Calculations on Sc6Ru5 (space group Immm) with DFT-r2SCAN yield a calculated band gap of 0.0 eV.